The (11-20) face of NaAgClBr (space group R3m) (d_slab = 8.3 Å) was studied in HSE06, where its calculated smallest direct gap equals 3.786 eV.
CsRbPdCl6 (space group F-43m) was studied in WC (remark: doubtful: it includes the strain energy of another functional's geometry), where its energy of formation equals -1.26 eV/atom.
Within PET-MAD-S 1.6 (machine-learned potential), a 2D slab of ZrSnS2Se2 (space group Pm) (1L) (remark: doubtful: it includes the strain energy of another functional's geometry) is found to have an energy of formation of -1.02 eV/atom.
A Ge_Si^{×} center (site 4 of 4) in Ge2Si (space group P3m1) (48-site supercell, μ_Ge at the Ge-rich limit) was studied in PET-OMat-S (machine-learned potential), where its defect formation energy equals 0.04 eV.
ordered GaP0.75As0.25 (space group P-4m2) was studied in LDA, where its lattice constant a equals 3.855 Å and its lattice constant c equals 10.88 Å.
Within WC, an As_Ge center in LiBe2PbGe (space group P4/nmm) (on 1 of 6 sublattice sites) (remark: doubtful: it includes the strain energy of another functional's geometry) is found to have a substitution energy of -0.01 eV.
Within AM05, TiCuAl4 (space group Amm2) (remark: doubtful: it includes the strain energy of another functional's geometry) is found to have an energy of formation of -0.27 eV/atom.
Within HSE06@PBE, the (001) face of NaO3Cl (space group P2_1/m) (d_slab = 12.4 Å) is found to have a calculated band gap of 6.76 eV.
The (010) surface of In3AsSb2 (space group Imm2) (20.7 Å film) was studied in PBE, where its mean distance to the nearest neighbour equals 2.746 Å, its distance between the film's outermost nuclei equals 18.90 Å and its shortest distance between two atoms equals 2.654 Å.
The (11-20) face of InGaPAs (space group R3m) (d_slab = 8.3 Å) was studied in revPBE+D3(BJ) (remark: doubtful: it includes the strain energy of another functional's geometry), where its surface energy equals 0.87 J/m2.
YNaOS (space group P3m1) was studied in PBEsol, where its volume equals 24.9 Å³/atom.
Within PBE, TiO2(B) is found to have a shortest distance between two atoms of 1.773 Å.